First-principles data

## gaseous Pd(allyl), name: (allyl)palladium
binary-encounter-Bethe (BEB) theory on Hartree-Fock orbitals with an ωB97M-V threshold results
remark: not checked against measurements; Hartree-Fock's electronic state may differ from DFT's
electron-impact total ionization cross section (TICS) at 8 eV: 0.235 Å²
electron-impact total ionization cross section (TICS) at 10 eV: 0.695 Å²
electron-impact total ionization cross section (TICS) at 12 eV: 1.51 Å²
electron-impact total ionization cross section (TICS) at 15 eV: 3.13 Å²
electron-impact total ionization cross section (TICS) at 20 eV: 5.97 Å²
electron-impact total ionization cross section (TICS) at 30 eV: 9.96 Å²

## gaseous GaMe(NHtBu), name: (tert-butylamido)(methyl)gallium
binary-encounter-Bethe (BEB) theory on Hartree-Fock orbitals with an ωB97M-V threshold results
remark: not checked against measurements
electron-impact total ionization cross section (TICS) at 8 eV: 0.137 Å²
electron-impact total ionization cross section (TICS) at 10 eV: 0.520 Å²
electron-impact total ionization cross section (TICS) at 12 eV: 1.13 Å²
electron-impact total ionization cross section (TICS) at 15 eV: 2.65 Å²
electron-impact total ionization cross section (TICS) at 20 eV: 6.79 Å²
electron-impact total ionization cross section (TICS) at 30 eV: 12.8 Å²

## gaseous ZrF(OH)2, name: fluorodihydroxozirconium
binary-encounter-Bethe (BEB) theory on Hartree-Fock orbitals with an ωB97M-V threshold results
remark: not checked against measurements; Hartree-Fock's electronic state may differ from DFT's
electron-impact total ionization cross section (TICS) at 8 eV: 0.165 Å²
electron-impact total ionization cross section (TICS) at 10 eV: 0.494 Å²
electron-impact total ionization cross section (TICS) at 12 eV: 0.769 Å²
electron-impact total ionization cross section (TICS) at 15 eV: 1.30 Å²
electron-impact total ionization cross section (TICS) at 20 eV: 2.81 Å²
electron-impact total ionization cross section (TICS) at 30 eV: 5.28 Å²

## gaseous Hf(SH), name: (sulfanyl)hafnium
binary-encounter-Bethe (BEB) theory on Hartree-Fock orbitals with an ωB97M-V threshold results
remark: not checked against measurements; its ionization threshold is unsure; Hartree-Fock's electronic state may differ from DFT's
electron-impact total ionization cross section (TICS) at 8 eV: 0.432 Å²
electron-impact total ionization cross section (TICS) at 10 eV: 1.54 Å²
electron-impact total ionization cross section (TICS) at 12 eV: 2.78 Å²
electron-impact total ionization cross section (TICS) at 15 eV: 4.65 Å²
electron-impact total ionization cross section (TICS) at 20 eV: 7.01 Å²
electron-impact total ionization cross section (TICS) at 30 eV: 9.28 Å²

## gaseous Ir(Me-amd)(CO), name: carbonyl(N,N'-dimethylacetamidinato)iridium
binary-encounter-Bethe (BEB) theory on Hartree-Fock orbitals with an ωB97M-V threshold results
remark: not checked against measurements; Hartree-Fock's electronic state may differ from DFT's
electron-impact total ionization cross section (TICS) at 8 eV: 0.225 Å²
electron-impact total ionization cross section (TICS) at 10 eV: 1.05 Å²
electron-impact total ionization cross section (TICS) at 12 eV: 2.24 Å²
electron-impact total ionization cross section (TICS) at 15 eV: 4.34 Å²
electron-impact total ionization cross section (TICS) at 20 eV: 8.73 Å²
electron-impact total ionization cross section (TICS) at 30 eV: 15.7 Å²

## gaseous InH2(NMe2), name: (dimethylamido)dihydridoindium
binary-encounter-Bethe (BEB) theory on Hartree-Fock orbitals with an ωB97M-V threshold results
remark: not checked against measurements
electron-impact total ionization cross section (TICS) at 8 eV: 0.0301 Å²
electron-impact total ionization cross section (TICS) at 10 eV: 0.446 Å²
electron-impact total ionization cross section (TICS) at 12 eV: 0.982 Å²
electron-impact total ionization cross section (TICS) at 15 eV: 2.27 Å²
electron-impact total ionization cross section (TICS) at 20 eV: 4.99 Å²
electron-impact total ionization cross section (TICS) at 30 eV: 8.82 Å²

## gaseous Mo(NtBu)(NH2), name: amido(tert-butylimido)molybdenum
binary-encounter-Bethe (BEB) theory on Hartree-Fock orbitals with an ωB97M-V threshold results
remark: not checked against measurements; Hartree-Fock's electronic state may differ from DFT's
electron-impact total ionization cross section (TICS) at 8 eV: 0.122 Å²
electron-impact total ionization cross section (TICS) at 10 eV: 0.624 Å²
electron-impact total ionization cross section (TICS) at 12 eV: 1.44 Å²
electron-impact total ionization cross section (TICS) at 15 eV: 3.34 Å²
electron-impact total ionization cross section (TICS) at 20 eV: 7.65 Å²
electron-impact total ionization cross section (TICS) at 30 eV: 13.8 Å²

## gaseous Ru(CO)2, name: dicarbonylruthenium
binary-encounter-Bethe (BEB) theory on Hartree-Fock orbitals with an ωB97M-V threshold results
remark: not checked against measurements; Hartree-Fock's electronic state may differ from DFT's
electron-impact total ionization cross section (TICS) at 8 eV: 0.0962 Å²
electron-impact total ionization cross section (TICS) at 10 eV: 0.543 Å²
electron-impact total ionization cross section (TICS) at 12 eV: 1.35 Å²
electron-impact total ionization cross section (TICS) at 15 eV: 2.52 Å²
electron-impact total ionization cross section (TICS) at 20 eV: 4.50 Å²
electron-impact total ionization cross section (TICS) at 30 eV: 7.81 Å²

## gaseous CdH, name: cadmium monohydride
binary-encounter-Bethe (BEB) theory on Hartree-Fock orbitals with an ωB97M-V threshold results
remark: not checked against measurements
electron-impact total ionization cross section (TICS) at 8 eV: 0.105 Å²
electron-impact total ionization cross section (TICS) at 10 eV: 0.541 Å²
electron-impact total ionization cross section (TICS) at 12 eV: 1.07 Å²
electron-impact total ionization cross section (TICS) at 15 eV: 1.89 Å²
electron-impact total ionization cross section (TICS) at 20 eV: 2.80 Å²
electron-impact total ionization cross section (TICS) at 30 eV: 4.12 Å²

## gaseous Ni(CNMe), name: (methyl isocyanide)nickel
binary-encounter-Bethe (BEB) theory on Hartree-Fock orbitals with an ωB97M-V threshold results
remark: not checked against measurements; its ionization threshold is unsure; Hartree-Fock's electronic state may differ from DFT's
electron-impact total ionization cross section (TICS) at 8 eV: 0.511 Å²
electron-impact total ionization cross section (TICS) at 10 eV: 0.971 Å²
electron-impact total ionization cross section (TICS) at 12 eV: 1.34 Å²
electron-impact total ionization cross section (TICS) at 15 eV: 1.97 Å²
electron-impact total ionization cross section (TICS) at 20 eV: 3.27 Å²
electron-impact total ionization cross section (TICS) at 30 eV: 5.66 Å²

## gaseous GaH(OiPr), name: hydrido(isopropoxo)gallium
binary-encounter-Bethe (BEB) theory on Hartree-Fock orbitals with an ωB97M-V threshold results
remark: not checked against measurements
electron-impact total ionization cross section (TICS) at 8 eV: 0.0216 Å²
electron-impact total ionization cross section (TICS) at 10 eV: 0.295 Å²
electron-impact total ionization cross section (TICS) at 12 eV: 0.601 Å²
electron-impact total ionization cross section (TICS) at 15 eV: 1.62 Å²
electron-impact total ionization cross section (TICS) at 20 eV: 4.29 Å²
electron-impact total ionization cross section (TICS) at 30 eV: 8.29 Å²

## gaseous GaMe2(AsH3), name: (arsine)dimethylgallium
binary-encounter-Bethe (BEB) theory on Hartree-Fock orbitals with an ωB97M-V threshold results
remark: not checked against measurements
electron-impact total ionization cross section (TICS) at 8 eV: 0.512 Å²
electron-impact total ionization cross section (TICS) at 10 eV: 1.01 Å²
electron-impact total ionization cross section (TICS) at 12 eV: 1.79 Å²
electron-impact total ionization cross section (TICS) at 15 eV: 3.22 Å²
electron-impact total ionization cross section (TICS) at 20 eV: 6.77 Å²
electron-impact total ionization cross section (TICS) at 30 eV: 11.2 Å²

## gaseous Cr(acac)3, name: tris(acetylacetonato)chromium
binary-encounter-Bethe (BEB) theory on Hartree-Fock orbitals with an ωB97M-V threshold results
remark: not checked against measurements; its ionization threshold is unsure; Hartree-Fock's electronic state may differ from DFT's
electron-impact total ionization cross section (TICS) at 8 eV: 0.0471 Å²
electron-impact total ionization cross section (TICS) at 10 eV: 1.29 Å²
electron-impact total ionization cross section (TICS) at 12 eV: 2.56 Å²
electron-impact total ionization cross section (TICS) at 15 eV: 5.40 Å²
electron-impact total ionization cross section (TICS) at 20 eV: 13.8 Å²
electron-impact total ionization cross section (TICS) at 30 eV: 27.7 Å²

## gaseous Ni(iPr-amd), name: (N,N'-diisopropylacetamidinato)nickel
binary-encounter-Bethe (BEB) theory on Hartree-Fock orbitals with an ωB97M-V threshold results
remark: not checked against measurements; Hartree-Fock's electronic state may differ from DFT's
electron-impact total ionization cross section (TICS) at 8 eV: 0.203 Å²
electron-impact total ionization cross section (TICS) at 10 eV: 0.634 Å²
electron-impact total ionization cross section (TICS) at 12 eV: 1.30 Å²
electron-impact total ionization cross section (TICS) at 15 eV: 3.37 Å²
electron-impact total ionization cross section (TICS) at 20 eV: 8.85 Å²
electron-impact total ionization cross section (TICS) at 30 eV: 17.3 Å²

## gaseous SnMe2(SiH3), name: dimethyl(silyl)tin
binary-encounter-Bethe (BEB) theory on Hartree-Fock orbitals with an ωB97M-V threshold results
remark: not checked against measurements
electron-impact total ionization cross section (TICS) at 8 eV: 0.189 Å²
electron-impact total ionization cross section (TICS) at 10 eV: 0.679 Å²
electron-impact total ionization cross section (TICS) at 12 eV: 1.59 Å²
electron-impact total ionization cross section (TICS) at 15 eV: 3.29 Å²
electron-impact total ionization cross section (TICS) at 20 eV: 6.99 Å²
electron-impact total ionization cross section (TICS) at 30 eV: 11.7 Å²

## gaseous Ir(C2H4)(CO), name: carbonyl(ethylene)iridium
binary-encounter-Bethe (BEB) theory on Hartree-Fock orbitals with an ωB97M-V threshold results
remark: not checked against measurements; Hartree-Fock's electronic state may differ from DFT's
electron-impact total ionization cross section (TICS) at 8 eV: 0.0137 Å²
electron-impact total ionization cross section (TICS) at 10 eV: 0.376 Å²
electron-impact total ionization cross section (TICS) at 12 eV: 1.27 Å²
electron-impact total ionization cross section (TICS) at 15 eV: 2.89 Å²
electron-impact total ionization cross section (TICS) at 20 eV: 5.61 Å²
electron-impact total ionization cross section (TICS) at 30 eV: 9.81 Å²

## gaseous Ge(dmamp), name: (1-dimethylamino-2-methyl-2-propoxo)germanium
binary-encounter-Bethe (BEB) theory on Hartree-Fock orbitals with an ωB97M-V threshold results
remark: not checked against measurements
electron-impact total ionization cross section (TICS) at 8 eV: 1.16 Å²
electron-impact total ionization cross section (TICS) at 10 eV: 1.89 Å²
electron-impact total ionization cross section (TICS) at 12 eV: 2.75 Å²
electron-impact total ionization cross section (TICS) at 15 eV: 4.49 Å²
electron-impact total ionization cross section (TICS) at 20 eV: 8.90 Å²
electron-impact total ionization cross section (TICS) at 30 eV: 15.8 Å²

## gaseous SiI3, name: triiodosilyl radical
binary-encounter-Bethe (BEB) theory on Hartree-Fock orbitals with an ωB97M-V threshold results
remark: not checked against measurements
electron-impact total ionization cross section (TICS) at 8 eV: 0.00154 Å²
electron-impact total ionization cross section (TICS) at 10 eV: 0.350 Å²
electron-impact total ionization cross section (TICS) at 12 eV: 1.98 Å²
electron-impact total ionization cross section (TICS) at 15 eV: 5.59 Å²
electron-impact total ionization cross section (TICS) at 20 eV: 10.5 Å²
electron-impact total ionization cross section (TICS) at 30 eV: 15.7 Å²

## gaseous Re(OH)3, name: trihydroxorhenium
binary-encounter-Bethe (BEB) theory on Hartree-Fock orbitals with an ωB97M-V threshold results
remark: not checked against measurements; Hartree-Fock's electronic state may differ from DFT's
electron-impact total ionization cross section (TICS) at 8 eV: 0.0177 Å²
electron-impact total ionization cross section (TICS) at 10 eV: 0.270 Å²
electron-impact total ionization cross section (TICS) at 12 eV: 0.702 Å²
electron-impact total ionization cross section (TICS) at 15 eV: 1.47 Å²
electron-impact total ionization cross section (TICS) at 20 eV: 3.33 Å²
electron-impact total ionization cross section (TICS) at 30 eV: 6.40 Å²

## gaseous HfH(NMe2)2, name: bis(dimethylamido)hydridohafnium
binary-encounter-Bethe (BEB) theory on Hartree-Fock orbitals with an ωB97M-V threshold results
remark: not checked against measurements; Hartree-Fock's electronic state may differ from DFT's
electron-impact total ionization cross section (TICS) at 8 eV: 0.599 Å²
electron-impact total ionization cross section (TICS) at 10 eV: 1.23 Å²
electron-impact total ionization cross section (TICS) at 12 eV: 2.36 Å²
electron-impact total ionization cross section (TICS) at 15 eV: 4.41 Å²
electron-impact total ionization cross section (TICS) at 20 eV: 8.71 Å²
electron-impact total ionization cross section (TICS) at 30 eV: 14.9 Å²

## gaseous Mg(EtCp)2, name: bis(ethylcyclopentadienyl)magnesium
binary-encounter-Bethe (BEB) theory on Hartree-Fock orbitals with an ωB97M-V threshold results
remark: not checked against measurements
electron-impact total ionization cross section (TICS) at 8 eV: 0.0408 Å²
electron-impact total ionization cross section (TICS) at 10 eV: 1.43 Å²
electron-impact total ionization cross section (TICS) at 12 eV: 3.12 Å²
electron-impact total ionization cross section (TICS) at 15 eV: 6.08 Å²
electron-impact total ionization cross section (TICS) at 20 eV: 13.2 Å²
electron-impact total ionization cross section (TICS) at 30 eV: 23.8 Å²

## gaseous W(PF3)2, name: bis(trifluorophosphine)tungsten
binary-encounter-Bethe (BEB) theory on Hartree-Fock orbitals with an ωB97M-V threshold results
remark: not checked against measurements; Hartree-Fock's electronic state may differ from DFT's
electron-impact total ionization cross section (TICS) at 8 eV: 0.0407 Å²
electron-impact total ionization cross section (TICS) at 10 eV: 0.618 Å²
electron-impact total ionization cross section (TICS) at 12 eV: 1.60 Å²
electron-impact total ionization cross section (TICS) at 15 eV: 2.92 Å²
electron-impact total ionization cross section (TICS) at 20 eV: 5.05 Å²
electron-impact total ionization cross section (TICS) at 30 eV: 9.56 Å²

## gaseous RuCpH, name: (cyclopentadienyl)hydridoruthenium
binary-encounter-Bethe (BEB) theory on Hartree-Fock orbitals with an ωB97M-V threshold results
remark: not checked against measurements; Hartree-Fock's electronic state may differ from DFT's
electron-impact total ionization cross section (TICS) at 8 eV: 0.156 Å²
electron-impact total ionization cross section (TICS) at 10 eV: 0.688 Å²
electron-impact total ionization cross section (TICS) at 12 eV: 1.84 Å²
electron-impact total ionization cross section (TICS) at 15 eV: 3.78 Å²
electron-impact total ionization cross section (TICS) at 20 eV: 7.24 Å²
electron-impact total ionization cross section (TICS) at 30 eV: 12.2 Å²

## gaseous Cu(acac)(SMe2), name: (acetylacetonato)(dimethyl sulfide)copper
binary-encounter-Bethe (BEB) theory on Hartree-Fock orbitals with an ωB97M-V threshold results
remark: not checked against measurements; its ionization threshold is unsure; Hartree-Fock's electronic state may differ from DFT's
electron-impact total ionization cross section (TICS) at 8 eV: 0.174 Å²
electron-impact total ionization cross section (TICS) at 10 eV: 0.697 Å²
electron-impact total ionization cross section (TICS) at 12 eV: 1.40 Å²
electron-impact total ionization cross section (TICS) at 15 eV: 2.97 Å²
electron-impact total ionization cross section (TICS) at 20 eV: 7.50 Å²
electron-impact total ionization cross section (TICS) at 30 eV: 15.1 Å²

## gaseous Zn(nBu), name: butylzinc
binary-encounter-Bethe (BEB) theory on Hartree-Fock orbitals with an ωB97M-V threshold results
remark: not checked against measurements
electron-impact total ionization cross section (TICS) at 8 eV: 0.236 Å²
electron-impact total ionization cross section (TICS) at 10 eV: 0.721 Å²
electron-impact total ionization cross section (TICS) at 12 eV: 1.30 Å²
electron-impact total ionization cross section (TICS) at 15 eV: 2.71 Å²
electron-impact total ionization cross section (TICS) at 20 eV: 5.69 Å²
electron-impact total ionization cross section (TICS) at 30 eV: 9.95 Å²

## gaseous Pt(MeCp)Me, name: methyl(methylcyclopentadienyl)platinum
binary-encounter-Bethe (BEB) theory on Hartree-Fock orbitals with an ωB97M-V threshold results
remark: not checked against measurements; Hartree-Fock's electronic state may differ from DFT's; a ground state's spin is unsure
electron-impact total ionization cross section (TICS) at 8 eV: 0.118 Å²
electron-impact total ionization cross section (TICS) at 10 eV: 0.847 Å²
electron-impact total ionization cross section (TICS) at 12 eV: 1.93 Å²
electron-impact total ionization cross section (TICS) at 15 eV: 4.22 Å²
electron-impact total ionization cross section (TICS) at 20 eV: 9.03 Å²
electron-impact total ionization cross section (TICS) at 30 eV: 16.0 Å²

## gaseous Ir(EtCp)(CO)2, name: dicarbonyl(ethylcyclopentadienyl)iridium
binary-encounter-Bethe (BEB) theory on Hartree-Fock orbitals with an ωB97M-V threshold results
remark: not checked against measurements; Hartree-Fock's electronic state may differ from DFT's
electron-impact total ionization cross section (TICS) at 8 eV: 0.126 Å²
electron-impact total ionization cross section (TICS) at 10 eV: 0.614 Å²
electron-impact total ionization cross section (TICS) at 12 eV: 1.57 Å²
electron-impact total ionization cross section (TICS) at 15 eV: 3.60 Å²
electron-impact total ionization cross section (TICS) at 20 eV: 8.30 Å²
electron-impact total ionization cross section (TICS) at 30 eV: 16.3 Å²

## gaseous SiH2(iBu), name: dihydrido(isobutyl)silicon
binary-encounter-Bethe (BEB) theory on Hartree-Fock orbitals with an ωB97M-V threshold results
remark: not checked against measurements
electron-impact total ionization cross section (TICS) at 8 eV: 0.0442 Å²
electron-impact total ionization cross section (TICS) at 10 eV: 0.420 Å²
electron-impact total ionization cross section (TICS) at 12 eV: 0.784 Å²
electron-impact total ionization cross section (TICS) at 15 eV: 2.15 Å²
electron-impact total ionization cross section (TICS) at 20 eV: 5.49 Å²
electron-impact total ionization cross section (TICS) at 30 eV: 10.4 Å²

## gaseous HfOI, name: iodooxohafnium
binary-encounter-Bethe (BEB) theory on Hartree-Fock orbitals with an ωB97M-V threshold results
remark: not checked against measurements; Hartree-Fock's electronic state may differ from DFT's
electron-impact total ionization cross section (TICS) at 8 eV: 0.0929 Å²
electron-impact total ionization cross section (TICS) at 10 eV: 0.495 Å²
electron-impact total ionization cross section (TICS) at 12 eV: 1.37 Å²
electron-impact total ionization cross section (TICS) at 15 eV: 3.40 Å²
electron-impact total ionization cross section (TICS) at 20 eV: 6.16 Å²
electron-impact total ionization cross section (TICS) at 30 eV: 9.12 Å²

## gaseous Pt(acac), name: (acetylacetonato)platinum
binary-encounter-Bethe (BEB) theory on Hartree-Fock orbitals with an ωB97M-V threshold results
remark: not checked against measurements; Hartree-Fock's electronic state may differ from DFT's
electron-impact total ionization cross section (TICS) at 8 eV: 0.0548 Å²
electron-impact total ionization cross section (TICS) at 10 eV: 0.440 Å²
electron-impact total ionization cross section (TICS) at 12 eV: 1.43 Å²
electron-impact total ionization cross section (TICS) at 15 eV: 3.26 Å²
electron-impact total ionization cross section (TICS) at 20 eV: 7.30 Å²
electron-impact total ionization cross section (TICS) at 30 eV: 13.5 Å²

## gaseous SnMe(NMe2)3, name: tris(dimethylamido)(methyl)tin
binary-encounter-Bethe (BEB) theory on Hartree-Fock orbitals with an ωB97M-V threshold results
remark: not checked against measurements
electron-impact total ionization cross section (TICS) at 8 eV: 0.0999 Å²
electron-impact total ionization cross section (TICS) at 10 eV: 0.708 Å²
electron-impact total ionization cross section (TICS) at 12 eV: 1.70 Å²
electron-impact total ionization cross section (TICS) at 15 eV: 4.04 Å²
electron-impact total ionization cross section (TICS) at 20 eV: 10.3 Å²
electron-impact total ionization cross section (TICS) at 30 eV: 20.0 Å²

## gaseous GeH(NH2)2, name: diamidohydridogermanium
binary-encounter-Bethe (BEB) theory on Hartree-Fock orbitals with an ωB97M-V threshold results
remark: not checked against measurements
electron-impact total ionization cross section (TICS) at 8 eV: 0.0934 Å²
electron-impact total ionization cross section (TICS) at 10 eV: 0.417 Å²
electron-impact total ionization cross section (TICS) at 12 eV: 0.833 Å²
electron-impact total ionization cross section (TICS) at 15 eV: 1.85 Å²
electron-impact total ionization cross section (TICS) at 20 eV: 3.72 Å²
electron-impact total ionization cross section (TICS) at 30 eV: 6.46 Å²